Calculated properties

Task: estimate the HSE06 ΔSCF on r²SCAN+rVV10 geometries result for a Cl atom (bonded to Hf of the surface; accepting an H bond from N, accepting an H bond from O) of reacted SiMe3Cl (split into C3H9Si (on N) and Cl (on Hf)) on aminated monoclinic HfO2(001), with 3.8 bridging NH2 and 3.8 bridging OH per nm² (coverage 0.95 per nm²) (remark: its lab check passed, but had no case like this; the surface is metastable, as it has a lower form; other products may be lower).
Answer: binding energy E_b of the chlorine 2p3/2 level with respect to the vacuum level of the surface without adsorbates (calibrated to one measured line) 202.10 eV

Q: What does GGA-PBEsol give for vacancy-assisted diffusion of substitutional Ag on Ni sites in B31 NiSi (path: the lowest for long-range travel) (remark: not checked against measurements)?
A: The E_m is 2.62 eV.

Q: What does ωB97M-V//ωB97X-D3(BJ) give for the gas-phase dissociative electron attachment e⁻ + SnCl3(SMe) → SnCl3 + SMe⁻ (remark: not checked against measurements)?
A: The thermochemical threshold at 0 K is 0.94 eV.

Q: What does HSE06 on r²SCAN geometries give for a Zn atom (bonded to 4 O; 3.27 Å from the defect) at interstitial H (charge -1; as H on metal; nearest metals Zn at 1.6 Å, In at 2.0 Å, Zn at 3.2 Å, Zn at 3.3 Å and In at 3.7 Å) in InGaZnO4 in a low-density amorphous state at 5.53 g/cm³ (remark: such values missed their lab check; a learned potential made the glass; usually not the lowest form at this charge)?
A: The ⁶⁷Zn quadrupolar coupling constant C_Q is 26.8 MHz.

Task: estimate the RPBE result for the Σ3 (55-7)/(-1-13)[1-10] asymmetric tilt grain boundary in fcc Al (remark: not checked against measurements; a lower structure may exist).
Answer: W_sep 1.32 J m⁻²

Task: estimate the PBEsol ΔSCF on r²SCAN+rVV10 geometries result for an O atom (in C4H10AlO4; bonded to C and O) of the adsorbed product of the step O-AlMe(OiPr)* + O3 → O-AlMe(OCMe2-OOOH)* (earlier: AlMe2(OiPr) monomer binds at O-H and loses Me as CH4) on (101) surface of α-cristobalite SiO2 with a single-silanol density of 4.9 nm⁻² (θ = 0.61 nm⁻²) (remark: its lab check passed, but had no case like this; the product may have lower forms).
Answer: binding energy E_b of the oxygen 1s level with respect to the vacuum level of the surface without adsorbates (calibrated to one measured line) 538.70 eV and oxygen 1s core-electron binding energy shift (ΔCEBE) from the same level in the substrate 0.76 eV

Q: What does RPBE give for vacancy-assisted diffusion of substitutional Ga on Ru sites in hcp Ru (P6_3/mmc, hexagonal) (path: the lowest for long-range travel)?
A: The E_m is 2.02 eV.

Task: estimate the r²SCAN+rVV10 result for the band of the wag of GeH2 bonded to two Si (mixed with the twist of GeH2 bonded to two Si; one mode per cell) at the reacting site before the step Cl* + H* → HCl(g) (with one atom from each of two neighbouring top atoms that aren't dimerised (SiH-Cl and GeH-H); each site atom also has an outer H) on (2×1) Si(001) with H termination everywhere else (lateral cell size 2.4 nm²) (remark: not checked against measurements; this method's intensities are noisy on Si and Ge, and weak ones by twofold or more).
Answer: surface-normal component of the infrared intensity per cell 0.0 km/mol

Task: estimate the r²SCAN+rVV10//rev-vdW-DF2 result for the reaction Ta((CH3)3CNH2)(NH2)* → Ta(NH2)* + (CH3)3CNH2* on N-terminated ε-TaN(10-11) (remark: the same calculation in rev-vdW-DF2 missed its lab check).
Answer: activation barrier relative to the adsorbed reactant 1.23 eV

Q: What does r²SCAN+rVV10 give for a freestanding (011)-oriented Hf0.5Zr0.5O2 thin film 8 cation layers thick, cut from the ferroelectric orthorhombic Pca2_1 phase (1×2 slab, polar along c, layer-by-layer Hf/Zr ordering, each 75 Å² cell carrying 3 added F⁻ on its positive face and 3 F in place of O on its negative face) (remark: not checked against measurements)?
A: The average bond length of 3-fold coordinated O at the positive polar surface is 2.11 Å and the mean Bader charge q_B of μ_3-O at the surface on the positive side of the polarization is -1.29 e.

Q: What does PBEsol + Boltzmann transport with a constant mean free path give for SrPtIn4 (Cmcm, orthorhombic) (structure optimized with r2SCAN, axes chosen so that b > c > a) (remark: the same calculation in r2SCAN missed its lab check)?
A: The 295 K Hall concentration (unsigned, from the mean Hall coefficient) is 6.18 ×10²² cm⁻³ and the μ_Hall/ℓ (T = 295 K, MFP ℓ in nm) is 0.566 cm² V⁻¹ s⁻¹.

Q: What does optB88-vdW//r²SCAN+rVV10 give for the reaction Hf(NMe2)4 → C8H23HfN4* + H* (by C-H scission; Hf(NMe2)4 = tetrakis(dimethylamido)hafnium) at a full inhibitor layer of pyridine (bound by pyridine → C5H4N* + ½ H2; 4.7 per nm²), less one molecule per cell, on clean (110) surface of tungsten (lateral cell area: 1.48 nm²) (remark: not checked against measurements; the inhibitors move aside, over an unknown barrier)?
A: The transition-state energy referenced to the reactants at infinite separation is 0.60 eV, the activation energy E_a referenced to the adsorbed state is 1.64 eV, the E_TS(inhibited) − E_TS(uninhibited), each at its best site is 3.53 eV and the reaction energy to the adsorbed products, relative to the separated reactants is 0.29 eV.

Q: What does PBEsol (partly with r²SCAN force constants) + T-matrix and Boltzmann transport give for a N-on-O substitution in sapphire (Al2O3) (RTA at 300 K, 1×10²⁰ cm⁻³ defects in the +5 charge state, N displaced on relaxation into an interstitial–vacancy-like pair, without phonon–carrier scattering) (remark: the same calculation in r2SCAN missed its lab check on dopants that give free carriers; the defect's scattering is probably a little low)?
A: The frequency below which phonons contribute 50% of κ_L is 3.5 THz and the phonon mean free path Λ corresponding to a normalized cumulative thermal conductivity of 50% is 70 nm.

Q: What does harmonic transition-state theory on RPBE//rev-vdW-DF2 give for *CH3CH(CH3)NC(CH3)O → *CH3CH(CH2)NC(CH3)O + *H over Co(0001)?
A: The log10 of the forward rate constant in s⁻¹ at 200 °C is 3.9, the log10 of the forward rate constant in s⁻¹ at 300 °C is 5.4, the log10 of the forward rate constant in s⁻¹ at 400 °C is 6.5 and the 300 °C reverse rate constant per site at unit coverages, log10(k/s⁻¹) is 7.9.

Task: estimate the B2GP-PLYP-D3(BJ)//ωB97X-D3(BJ) result for the gas-phase ion-pair formation e⁻ + Ta(NtBu)(NEtMe) → Ta(NtBu)⁻ + NEtMe⁺ (rearranged) + e⁻ (remark: not checked against measurements; spin-contaminated).
Answer: thermochemical threshold at 0 K 8.81 eV

Task: estimate the RPBE result for Ge at the (530)[001] Σ17 symmetric tilt GB in bcc Mo (1 solute atom per 0.87 nm²) (remark: the same calculation in r2SCAN missed its lab check).
Answer: segregation energy at the preferred site with respect to the substitutional position in bulk Mo (negative = exothermic) -0.58 eV

Task: estimate the transition-state theory on r²SCAN+rVV10 result for the reaction [C2H3O2]* + MoF6 → F* + [C2H3O2]MoF5 at a full inhibitor layer of acetic acid (bound by AcOH + NH2* → C2H3O2* + NH3; 4.3 per nm²), less one molecule per cell, on a-Si3N4 with an areal density of 4.3 per nm² for NH2 and 4.3 per nm² for NH (in-plane cell area 1.16 nm², pressure of the gas 10 Pa) (remark: not checked against measurements; a higher saddle may lie on the way; an unconfirmed saddle; its edge-sharing tetrahedra may be unusually reactive; one patch of a glass that a learned potential made; the by-product is still bonded; the slab has a lower form; with estimated vibrations).
Answer: base-10 logarithm of the per-site net rate in s⁻¹ at 250 °C, assuming no competing reactions -5.6, base-10 logarithm of the per-site net rate in s⁻¹ at 400 °C, assuming no competing reactions -4.4 and base-10 logarithm of the per-site net rate in s⁻¹ at 550 °C, assuming no competing reactions -3.6

Task: estimate the r²SCAN+rVV10 result for the etch step ClF3(g) → ClF (on 1 N) + 2 F (each on 1 Al) (ClF3 breaking its Cl-F bond) on adsorbate-free AlN(10-10) (periodic slab with a lateral area of 0.93 nm²) (remark: not checked against measurements; a spin crossing wasn't calculated; no saddle was found).
Answer: activation barrier with respect to the path's initial configuration 0.00 eV